Calculated properties

* BiTeI (space group P3m1), sheet, 1 layer: PBE+D3(BJ) hole mass (harmonic mean over directions) 0.788 m_e
* monoclinic MgZn₂Si₃N₆ (space group #8): PBE+D3(BJ) (remark: doubtful) hole mass (harmonic mean over directions) 0.698 m_e
* Ag4Br3Cl (space group P-43m): r²SCAN hole mass (harmonic mean over directions) 0.708 m_e, shear modulus (Hill average) 1.99 GPa, Young's modulus (Hill average) 5.86 GPa, highest zone-centre vibration of the computed cell 177.3 cm⁻¹, energy of mixing from AgBr and AgCl in the F-43m structure 0.908 meV/atom, Poisson's ratio (Hill average) 0.470
* cubic Cu₄BrCl₃ (space group #215): LDA hole mass (harmonic mean over directions) 0.742 m_e, shear modulus (Hill average) 9.65 GPa, Young's modulus (Hill average) 27.65 GPa, highest zone-centre vibration of the computed cell 270.9 cm⁻¹, energy of mixing from CuCl and CuBr in the F-43m structure 1.916 meV/atom, Poisson's ratio (Hill average) 0.433
* orthorhombic NaLi₂Ag₂F₅ (space group #44): vdW-DF (remark: doubtful) hole mass (harmonic mean over directions) 2.646 m_e
* trigonal InGaS₂ (space group #164), 2D sheet, 3 ML: PBEsol+D3 hole mass (harmonic mean over directions) 4.870 m_e
* monoclinic Na₃Ag₂Cl₅ (space group #12): GGA-PBE (remark: doubtful) hole mass (harmonic mean over directions) 2.467 m_e
* KLiTaNbO6 (space group R3): GGA-PBE hole mass (harmonic mean over directions) 1.758 m_e
* monoclinic SnPtS₄ (space group #12): r²SCAN+D3(BJ) hole mass (harmonic mean over directions) 0.529 m_e
* monoclinic In₂Al₃As₅ (space group #5): GGA-PBE hole mass (harmonic mean over directions) 0.164 m_e
* monoclinic TiSn₂Si₃O₁₂ (space group #3): GGA-PBEsol (remark: doubtful) hole mass (harmonic mean over directions) 6.012 m_e
* monoclinic Sn₂S₃Se (space group #8), 2D sheet, 1-layer-thick film: r²SCAN+D3(BJ)-ATM (remark: doubtful) hole mass (harmonic mean over directions) 0.474 m_e
* monoclinic Y₃ScHfZrO₁₀ (space group #8): r²SCAN hole mass (harmonic mean over directions) 1.811 m_e, energy of mixing from Y4HfZrO10 and Sc4HfZrO10 in the Amm2 structure 14.90 meV/atom
* orthorhombic Mg₃ZnF₈ (space group #71): r²SCAN (remark: doubtful) hole mass (harmonic mean over directions) 2.182 m_e
* rhombohedral tungsten disulfide, 2D sheet, 1-layer-thick film: PBE+D3(BJ) hole mass (harmonic mean over directions) 0.416 m_e
* tetragonal Pb₂ZrHfO₆ (space group #87): GGA-PBE hole mass (harmonic mean over directions) 0.717 m_e